Simulation summary

| compound | space group | case | functional | remark | static k value |
|---|---|---|---|---|---|
| CsKAuSb | P21/m | - | DFT-PBEsol | doubtful | 13 |
| Ba2AlNbO6 | Fm-3m | at 3 GPa | DFT-r2SCAN | - | 25 |